{"formula": "InAl2N3", "sg": "Cmc21", "case": "neutral In-on-Al antisite (site 1 of 2), 24-atom cell, from the pure elements", "xc": "DFT-r2SCAN", "ΔE_f [eV]": 3.52}
{"formula": "monoclinic GeSiO4", "sg": "P21/c, #14", "case": "neutral Ge vacancy, 36-atom supercell, referenced to the pure elements", "xc": "SevenNet-0+D3(BJ) (machine-learned potential)", "ΔE_f [eV]": 12.02}
{"formula": "hexagonal rhenium", "sg": "P63/mmc, #194", "case": "neutral Re self-interstitial, 36-atom supercell, referenced to the pure elements", "xc": "DFT-PBE", "remark": "doubtful", "ΔE_f [eV]": 8.29}
{"formula": "orthorhombic TaWMo2Se8", "sg": "Pmm2, #25", "case": "neutral Mo vacancy (site 2 of 2), 24-atom supercell, referenced to the pure elements", "xc": "PET-OMAD-S (machine-learned potential)", "remark": "doubtful: it includes the strain energy of another functional's geometry", "ΔE_f [eV]": 5.01}
{"formula": "Ga2SeS", "case": "neutral S on the Se site in a sheet, 36-atom supercell, referenced to the pure elements", "xc": "DFT-r2SCAN", "ΔE_f [eV]": -0.25}
{"formula": "CuAu-ordered AlGaAs2", "sg": "P-4m2", "case": "neutral Al-on-Ga antisite, 32-atom cell, from the pure elements", "xc": "r²SCAN+D3(BJ)", "remark": "doubtful: it includes the strain energy of another functional's geometry", "ΔE_f [eV]": -0.33}
{"formula": "tetragonal Zr3TiO8", "sg": "I-42m, #121", "case": "neutral O vacancy (3-fold site), 24-atom supercell, referenced to the pure elements", "xc": "SevenNet-l3i5 (machine-learned potential)", "ΔE_f [eV]": 5.79}
{"formula": "tetragonal ferrous telluride", "sg": "P4/nmm, #129", "case": "neutral Fe vacancy, in the tellurium-rich limit, using a cell of 32 atoms", "xc": "r²SCAN+rVV10", "ΔE_f [eV]": 0.46}